Simulation summary

CH3CC adsorbed on Sc/Si-terminated ScSi(010) (axes c < a < b) was studied in rev-vdW-DF2, where its net atoms-in-molecules (AIM) charge of the adsorbate equals -1.91 e, its work-function difference between the surface with and without the adsorbate, one adsorbate per 1.16 nm² equals 0.29 eV and its upper end of the adsorbate's harmonic vibrational spectrum equals 2948 cm⁻¹.
Within B2GP-PLYP-D3(BJ)//ωB97X-D3(BJ), the gas-phase dissociative ionization e⁻ + WMe6 → WMe5 + CH3⁺ + 2 e⁻ (remark: not checked against measurements) is found to have a thermochemical onset at 0 K of 11.33 eV.
AlH(N(CH3)3) adsorbed on the Cu (111) facet was studied in rev-vdW-DF2 (remark: some starts fell apart, so it may be short-lived), where its shortest adsorbate-to-substrate Al–Cu bond distance equals 2.45 angstrom, its Al–N bond length in the adsorbate equals 2.11 angstrom, its longest intra-adsorbate C-N bond length equals 1.49 angstrom and its Al–H bond length in the adsorbate equals 1.61 angstrom.
the third transition state in the aqueous cleavage of the Ge-O bond of Ge(OH)3-OSiH3 (a cluster model of SiGe's oxide) by HF2⁻ with NH4⁺ (3 further explicit waters, etchant at 1 mol/L, its parts already together, associative path; at this point: Ge-O breaks) was studied in B3LYP-D4/C-PCM (remark: the vibrations don't confirm a saddle), where its Ge–O distance to the leaving group equals 2.799 angstrom and its modulus of the imaginary frequency ωi equals 21 cm⁻¹.
an O interstitial at the Σ9 (221)/[1-10] symmetric tilt GB in CsCl-type NiAl (solute concentration at the boundary of 1 atom/0.74 nm²) was studied in RPBE (remark: not checked against measurements), where its segregation energy for the energetically preferred site, interstitial solute in bulk NiAl as reference (negative = stable segregation) equals -1.77 eV.
the loss of one H atom from adsorbed CH2 to the N/Ti-terminated TiN(100) surface, leaving CH* and H* was studied in rev-vdW-DF2, where its carbon-hydrogen distance in the activated complex (bond being broken) equals 1.98 angstrom, its magnitude of the imaginary frequency at the transition state in the rigid-slab approximation equals 509 cm⁻¹, its net QTAIM charge on the adsorbate in the transition state equals -0.39 e and its zero-point energy contribution to the forward activation barrier equals -0.14 eV.
Si on N's site in BN [F-43m] (charge +2, 3 unpaired electrons) was studied in GGA-PBEsol (remark: its small supercell probably lowers the symmetry; from a small supercell, whose images affect the defect strongly), where its on-site force constant of Si along the softest direction equals 27.1 eV/Å², its on-site force constant of Si along the intermediate principal axis equals 27.3 eV/Å² and its maximum principal value of the onsite force-constant tensor Φii of the silicon atom equals 27.3 eV/Å².
polar orthorhombic (Pca2_1) Hf0.5Zr0.5O2, La on 12.5% of cation sites, Ge on 6.25% of cation sites, compensating O vacancies on 3.12% of O sites (stress-free, one Hf13Zr13La4Ge2O62 SQS, homogeneous ferroelectric reversal, oxygen shifting across the cation planes via the Pbcm phase) was studied in r2SCAN+rVV10 (remark: includes an atom's hop to another site), where its transition-state cell volume normalised by the number of cation sites equals 34.25 Å³ and its theoretical E_gap (at the transition state) equals 3.45 eV.
Within r²SCAN, interstitial Ta in hexagonal Si3Ti5 [P63/mcm] (remark: not checked against measurements; it pushes an atom of Ti off its site) is found to have a Ta defect formation energy (reference: elemental bulk Ta) of 3.05 eV.
an excess Rh atom in non-crystalline HfSiO4 (net charge +3, Fermi energy at midgap, cell average over ground-state sites) was studied in PBEsol on r2SCAN geometries (remark: not checked against measurements; a learned potential made the glass), where its formation energy in the Rh-rich limit (bulk Rh reference) equals 4.70 eV and its E_sol vs. isolated Rh atom equals -1.97 eV.
a substrate-free ZrO2 film 6 cation layers thick, cut parallel to the (100) plane of the monoclinic P21/c crystal (adsorbate density 2 NH3/28 Å² on each face) was studied in r2SCAN on r2SCAN+rVV10 geometries (remark: not checked against measurements; sensitive to the arrangement of H), where its absolute value of the vacuum-level discontinuity across the film equals 0.00 eV.
A N substitutional on O in alpha-quartz O2Si [P3221] (spin state with total moment 2 μB for defect charge +1 and 1 μB for defect charge 0) was studied in r2SCAN + one-dimensional multiphonon theory with HSE06 coupling (remark: from an extrapolated curve; such values missed their lab check badly, and real capture can be far faster), where its hole-capture cross section of the 0 charge state at room temperature, direct multiphonon process equals 3.9e-16 cm².
the gas-phase dissociation SiFClI2 → SiFClI + I was studied in B2GP-PLYP-D3(BJ)//ωB97X-D3(BJ) (remark: not checked against measurements), where its energy required to break the bond at T = 0 K equals 3.07 eV.
tetragonal MoNTa [P4/nmm] (after r2SCAN structural relaxation) was studied in LAK + Boltzmann transport with a constant mean free path (remark: the same calculation in r2SCAN missed its lab check; the lattice has imaginary phonons at 295 K in one or more functionals; so anisotropic that a polycrystal's value can lie far from the mean), where its apparent carrier conc. n_Hall at 295 K (from magnitude of avg. RH) equals 2.15 ×10²² cm⁻³ and its μ_Hall/ℓ (T = 295 K, MFP ℓ in nm) equals 2.16 cm²/Vs.
Within HSE06 (relaxed in HSE06), O_i in a-Ga-Zn-O (Ga:Zn = 1:5) (at a site where it relaxes in charge state 0 to a peroxide ion, with O–Zn bonds of 2.01, 2.05 and 2.08 Å on one O and 2.00 and 2.14 Å on the other) (remark: a learned potential made the glass; not checked against measurements, and a related check on crystals missed; one site in one model; a lower form of another sort isn't counted) is found to have a (0/-) defect level below the bottom of the conduction band of 0.52 eV and a (0/-) defect level above the top of the valence band of 2.07 eV.
the bromine–yttrium neutral-atom pair in isolation (lowest electronic state found, head-on collision, vs. center-of-mass energy) was studied in scalar-relativistic ωB97M-V (remark: not checked against measurements), where its r_min(E = 1000 eV) equals 0.626 angstrom and its r_min(E = 3000 eV) equals 0.4457 angstrom.